| crystal | symmetry | system | functional | remark | result |
|---|---|---|---|---|---|
| rock-salt ScP | Fm$\bar{3}$m | under 16 GPa | PBE | - | density of states N(E) averaged over approximately E$_F$ ± 0.2 eV 0.130 states/eV per atom; orientationally averaged unscreened plasma frequency 3.603 eV; direction-averaged resistivity scaling figure of merit (ρ$_{0λ}$) 30.17 10⁻¹⁶ Ω m² |
| IrCuAl$_2$ | P4/mmm | - | PBEsol | - | density of states N(E) averaged over approximately E$_F$ ± 0.2 eV 0.369 states/eV per atom; mean Fermi velocity ⟨v$_F$⟩ 6.892 10⁵ m/s; Hill shear modulus 45.50 GPa; E$_{Hill}$ 126.3 GPa; stiffness matrix element C11 307.4 GPa; stiffness matrix element C12 82.44 GPa |
| tetragonal YC$_2$ | - | uniaxially strained by -1% along [001] | PBEsol | - | density of states N(E) averaged over approximately E$_F$ ± 0.2 eV 0.248 states/eV per atom; mean Fermi velocity ⟨v$_F$⟩ 9.579 10⁵ m/s; orientationally averaged unscreened plasma frequency 7.099 eV; free-carrier plasma energy in the ab plane 6.583 eV; intraband plasma energy for polarisation parallel to the c axis 8.030 eV; direction-averaged resistivity scaling figure of merit (ρ$_{0λ}$) 10.22 10⁻¹⁶ Ω m² |
| InBSbP | P3m1 | - | PBE | - | density of states N(E) averaged over approximately E$_F$ ± 0.2 eV 0.354 states/eV per atom; mean Fermi velocity ⟨v$_F$⟩ 7.226 10⁵ m/s |
| β-Sn | I4$_1$/amd | - | PW91 | - | density of states N(E) averaged over approximately E$_F$ ± 0.2 eV 0.501 states/eV per atom; mean Fermi velocity ⟨v$_F$⟩ 12.39 10⁵ m/s; orientationally averaged unscreened plasma frequency 8.879 eV; free-carrier plasma energy in the ab plane 9.205 eV; intraband plasma energy for polarisation parallel to the c axis 8.188 eV; direction-averaged resistivity scaling figure of merit (ρ$_{0λ}$) 8.445 10⁻¹⁶ Ω m² |
| ZrTe | P$\bar{6}$m2 | - | r2SCAN | doubtful | density of states N(E) averaged over approximately E$_F$ ± 0.2 eV 0.132 states/eV per atom |
| LaAuSn | P6$_3$mc | - | r2SCAN | doubtful | density of states N(E) averaged over approximately E$_F$ ± 0.2 eV 0.130 states/eV per atom |
| CsCl-type ZrRu | - | ε$_{biax}$ = -3% in the (001) plane | WC | - | density of states N(E) averaged over approximately E$_F$ ± 0.2 eV 0.356 states/eV per atom; energy difference ΔE with respect to the unstrained lattice 37.65 meV atom⁻¹; ⟨σ$_∥$⟩ (tension positive) -11.93 GPa |
| Au$_2$AgSn | P$\bar{6}$m2 | - | r2SCAN | - | density of states N(E) averaged over approximately E$_F$ ± 0.2 eV 0.452 states/eV per atom; mean Fermi velocity ⟨v$_F$⟩ 8.486 10⁵ m/s; orientationally averaged unscreened plasma frequency 7.249 eV; free-carrier plasma energy in the ab plane 7.208 eV; intraband plasma energy for polarisation parallel to the c axis 7.330 eV; direction-averaged resistivity scaling figure of merit (ρ$_{0λ}$) 9.673 10⁻¹⁶ Ω m² |
| fluorite-type LaH$_2$ | Fm$\bar{3}$m | - | PBE | - | density of states N(E) averaged over approximately E$_F$ ± 0.2 eV 0.313 states/eV per atom; mean Fermi velocity ⟨v$_F$⟩ 5.194 10⁵ m/s |
| CaCu$_5$ | P6/mmm | - | WC | - | density of states N(E) averaged over approximately E$_F$ ± 0.2 eV 0.421 states/eV per atom |
| ordered Hf$_{0.5}$Ti$_{0.5}$C | P4/nmm | - | PBE | - | density of states N(E) averaged over approximately E$_F$ ± 0.2 eV 0.151 states/eV per atom |
| CaCu5-type YCu$_5$ | - | - | PBEsol | - | density of states N(E) averaged over approximately E$_F$ ± 0.2 eV 0.525 states/eV per atom; orientationally averaged unscreened plasma frequency 5.744 eV; free-carrier plasma energy in the ab plane 4.626 eV; intraband plasma energy for polarisation parallel to the c axis 7.495 eV; direction-averaged resistivity scaling figure of merit (ρ$_{0λ}$) 9.861 10⁻¹⁶ Ω m²; in-plane ρ$_0$ × λ (⊥ c) 13.68 10⁻¹⁶ Ω m² |
| TiAgGa$_2$ | P3m1 | constrained to the TiAgAl$_2$ lattice | optB88-vdW | - | density of states N(E) averaged over approximately E$_F$ ± 0.2 eV 0.814 states/eV per atom; mean Fermi velocity ⟨v$_F$⟩ 2.548 10⁵ m/s |
| D022 TiAl3 | I4/mmm | +1.6% uniaxial strain along [001] | LDA | - | density of states N(E) averaged over approximately E$_F$ ± 0.2 eV 0.394 states/eV per atom; mean Fermi velocity ⟨v$_F$⟩ 4.978 10⁵ m/s; energy difference ΔE with respect to the unstrained lattice 2.627 meV atom⁻¹; tension-positive uniaxial stress 3.646 GPa |
| rock-salt BP | - | - | WC | - | density of states N(E) averaged over approximately E$_F$ ± 0.2 eV 0.382 states/eV per atom; mean Fermi velocity ⟨v$_F$⟩ 11.00 10⁵ m/s |
| beta1-Ni$_3$Si | - | +1.6% axial strain along [111] at fixed cross-section | PBE | doubtful | density of states N(E) averaged over approximately E$_F$ ± 0.2 eV 0.486 states/eV per atom |
| Heusler HfNi$_2$Ga | - | constrained to the TaNi$_2$Ga lattice | PBEsol | - | density of states N(E) averaged over approximately E$_F$ ± 0.2 eV 0.680 states/eV per atom; mean Fermi velocity ⟨v$_F$⟩ 3.618 10⁵ m/s; largest local magnetic moment (spin contribution) 0.000 μB |
| Zr$_2$HfC$_3$ | I4/mmm | - | PBEsol | - | density of states N(E) averaged over approximately E$_F$ ± 0.2 eV 0.143 states/eV per atom; Hill shear modulus 176.2 GPa; E$_{Hill}$ 425.4 GPa; stiffness matrix element C11 470.5 GPa; stiffness matrix element C12 149.3 GPa; stiffness matrix element C13 106.2 GPa |
| ordered Hf$_{0.5}$Ti$_{0.5}$Ge | P4/mmm | - | r2SCAN | - | density of states N(E) averaged over approximately E$_F$ ± 0.2 eV 0.236 states/eV per atom; mean Fermi velocity ⟨v$_F$⟩ 4.060 10⁵ m/s; Hill shear modulus 47.15 GPa; E$_{Hill}$ 124.8 GPa; stiffness matrix element C11 179.8 GPa; stiffness matrix element C12 129.5 GPa |
| BaAl$_4$ | I4/mmm | - | PBE | - | density of states N(E) averaged over approximately E$_F$ ± 0.2 eV 0.267 states/eV per atom |
| GaAl$_2$N$_2$As | I$\bar{4}$m2 | - | r2SCAN | - | density of states N(E) averaged over approximately E$_F$ ± 0.2 eV 0.121 states/eV per atom |
| TaTi$_2$C$_3$ | P$\bar{3}$m1 | - | r2SCAN | - | density of states N(E) averaged over approximately E$_F$ ± 0.2 eV 0.241 states/eV per atom; orientationally averaged unscreened plasma frequency 5.403 eV; free-carrier plasma energy in the ab plane 5.323 eV; intraband plasma energy for polarisation parallel to the c axis 5.560 eV; direction-averaged resistivity scaling figure of merit (ρ$_{0λ}$) 12.01 10⁻¹⁶ Ω m²; in-plane ρ$_0$ × λ (⊥ c) 12.39 10⁻¹⁶ Ω m² |
| NiAs-type PdSb | - | - | r2SCAN | - | density of states N(E) averaged over approximately E$_F$ ± 0.2 eV 0.436 states/eV per atom; mean Fermi velocity ⟨v$_F$⟩ 8.042 10⁵ m/s; orientationally averaged unscreened plasma frequency 6.862 eV; free-carrier plasma energy in the ab plane 6.885 eV; intraband plasma energy for polarisation parallel to the c axis 6.816 eV; direction-averaged resistivity scaling figure of merit (ρ$_{0λ}$) 10.22 10⁻¹⁶ Ω m² |